| Compound | Space group | Functional | Result |
|---|---|---|---|
| Ti2PtCu | P4/mmm | r2SCAN | N(E_F) including spin-orbit coupling 0.82 per eV per atom; SOC-corrected cohesive energy 5.13 eV atom⁻¹ |
| tetragonal KPb2Cl6 | P42/mnm | r2SCAN+rVV10 | N(E_F) including spin-orbit coupling 0.28 per eV per atom |